P substituting for Si at the coincidence interface of B20 CoSi(001) with Ta-terminated WC-type TaN(0001) (substituting on the most open Si site, one solute atom per 1.54 nm², matched at 8:21 surface cells, rotated by 0°, TaN strained by -0.5% and -1.5%) was studied in r2SCAN (remark: not checked against measurements; an idealized interface, with no sites tried inside the TaN; r2SCAN probably overstates its magnetism; the host has moments that may be an artifact; the interface was relaxed in a higher electronic state), where its E_seg vs. substitutional solute in bulk CoSi (E_seg < 0: segregation favored) equals -0.30 eV.

Si substituting for Co at the coincidence interface of B20 CoSi(001) with TiN(001) (antisite substitution at the most open Co site, coverage one antisite per 0.77 nm², 4:9 surface-cell coincidence, twist 0°, TiN strained -2.4%/-2.4%) was studied in r2SCAN (remark: not checked against measurements; an idealized interface, with no sites tried inside the TiN; r2SCAN probably overstates its magnetism; the host has moments that may be an artifact; the interface was relaxed in a higher electronic state; the antisite atom relaxes over 1 Å off that site), where its E_seg vs. substitutional solute in bulk CoSi (E_seg < 0: segregation favored) equals -1.35 eV.